First-principles data

[DFT (LDA)] BaSn2Te3 (space group P-3m1), P3m1 atomic arrangement with 33% mixed pairs (remark: doubtful: it includes the strain energy of another functional's geometry): ΔE relative to the P-3m1 ordered structure (33% unlike pairs) = -1.907 meV atom⁻¹